Calculated properties

HISS gives the (110) surface plane of GaZnSc2 (Fm-3m) (9.3-Å-thick slab) (remark: doubtful: it includes the strain energy of another functional's geometry) a surface energy of 1.42 J/m².